First-principles data

Within optB86b-vdW, Br₂CsF [P4/mmm] is found to have a density ρ of 3.96 g cm⁻³ and an energy above the convex hull of competing phases of 1 meV/atom.
Within r2SCAN meta-GGA, HgTl2Sb [P4/nmm] is found to have a density ρ of 10.38 g cm⁻³, an energy above the convex hull of competing phases of 57 meV/atom and a Fermi-level density of states of 0.33 per eV per atom.
MgPSr₃ [Pm3̄m] was studied in r2SCAN meta-GGA, where its density ρ equals 2.55 g cm⁻³ and its cohesive energy equals 2.68 eV/atom.
CaLaIn2 [I4/mmm] was studied in DFT (PBE), where its density ρ equals 5.66 g cm⁻³, its energy above the convex hull of competing phases equals -11 meV/atom, its cohesive energy equals 3.20 eV/atom and its Fermi-level density of states equals 0.68 per eV per atom.
Within r2SCAN meta-GGA, In₄Ir₄Sr₃ [I4̄3m] is found to have a density ρ of 9.13 g cm⁻³, a cohesive energy of 4.40 eV/atom and a Fermi-level density of states of 0.62 per eV per atom.
KPtP [P213] was studied in r2SCAN meta-GGA, where its density ρ equals 6.54 g cm⁻³, its energy above the convex hull of competing phases equals -84 meV/atom, its cohesive energy equals 4.06 eV/atom and its Fermi-level density of states equals 0.19 per eV per atom.
Within r2SCAN+rVV10, AgKTe [P4/nmm] is found to have a density ρ of 5.11 g cm⁻³, an energy above the convex hull of competing phases of 15 meV/atom and a cohesive energy of 2.93 eV/atom.
Within DFT (PBE), CuPt₂Ta [I4/mmm] is found to have a density ρ of 17.44 g cm⁻³, an energy above the convex hull of competing phases of -9 meV/atom, a cohesive energy of 6.25 eV/atom and a Fermi-level density of states of 0.38 per eV per atom.
Rb4MgP2 [R-3m] was studied in r2SCAN+rVV10, where its density ρ equals 2.52 g cm⁻³, its energy above the convex hull of competing phases equals 79 meV/atom and its cohesive energy equals 2.18 eV/atom.
Within r2SCAN meta-GGA, O₅PTa [P4₁] is found to have a density ρ of 5.39 g cm⁻³ and a cohesive energy of 6.42 eV/atom.
Ti2H [Pmmm] was studied in r2SCAN meta-GGA, where its density ρ equals 4.26 g cm⁻³, its cohesive energy equals 4.11 eV/atom and its Fermi-level density of states equals 0.686 per eV per atom.
Within r2SCAN meta-GGA, Ba₃S₄Sn [R3m] is found to have a density ρ of 4.26 g cm⁻³, an energy above the convex hull of competing phases of 3 meV/atom and a cohesive energy of 4.61 eV/atom.
BaCl₄Pb [I4₁/amd] was studied in r2SCAN meta-GGA, where its density ρ equals 4.38 g cm⁻³, its energy above the convex hull of competing phases equals 16 meV/atom and its cohesive energy equals 3.83 eV/atom.
Within r2SCAN+rVV10, RbK2Te3 [Cmcm] is found to have a density ρ of 3.58 g cm⁻³, an energy above the convex hull of competing phases of 53 meV/atom, a cohesive energy of 2.66 eV/atom and a Fermi-level density of states of 0.56 per eV per atom.
LaSSb [P4/nmm] was studied in r2SCAN meta-GGA, where its density ρ equals 6.08 g cm⁻³, its energy above the convex hull of competing phases equals -82 meV/atom, its cohesive energy equals 4.97 eV/atom and its Fermi-level density of states equals 0.09 per eV per atom.
F₆Hg₃Si [P2/m] was studied in rev-vdW-DF2, where its density ρ equals 6.97 g cm⁻³ and its energy above the convex hull of competing phases equals -18 meV/atom.
PSScZr [P4/mmm] was studied in r2SCAN meta-GGA, where its density ρ equals 4.55 g cm⁻³, its cohesive energy equals 5.79 eV/atom and its Fermi-level density of states equals 0.477 per eV per atom.
Within r2SCAN+rVV10, AlHf₅Pb₂ [I4/mcm] is found to have a density ρ of 13.02 g cm⁻³, an energy above the convex hull of competing phases of -31 meV/atom, a cohesive energy of 5.70 eV/atom and a Fermi-level density of states of 0.77 per eV per atom.
AlB2-type ZrB2 [P6/mmm] was studied in r2SCAN meta-GGA, where its density ρ equals 6.08 g cm⁻³, its energy above the convex hull of competing phases equals -280 meV/atom and its Fermi-level density of states equals 0.09 per eV per atom. Measurements on it find a density of 6.1 g/cm³ (hexagonal, hP3).
NiSn₄Sr [Cmcm] was studied in r2SCAN meta-GGA, where its density ρ equals 6.99 g cm⁻³, its energy above the convex hull of competing phases equals 61 meV/atom, its cohesive energy equals 3.55 eV/atom and its Fermi-level density of states equals 0.49 per eV per atom.
I₂Sb [P4/nbm] was studied in r2SCAN+D4, where its density ρ equals 5.07 g cm⁻³ and its energy above the convex hull of competing phases equals 138 meV/atom.
As₃Cl₂KO₄ [P1] was studied in r2SCAN+rVV10, where its density ρ equals 3.63 g cm⁻³, its energy above the convex hull of competing phases equals 67 meV/atom and its cohesive energy equals 3.80 eV/atom.
Within DFT (PBE), Fe₃Pd [Fm3̄m] is found to have a density ρ of 8.74 g cm⁻³, an energy above the convex hull of competing phases of 118 meV/atom, a cohesive energy of 4.53 eV/atom and a Fermi-level density of states of 0.91 per eV per atom.
Within DFT (PBEsol), LaSiTc [P4/nmm] is found to have a density ρ of 6.91 g cm⁻³ and a Fermi-level density of states of 0.66 per eV per atom.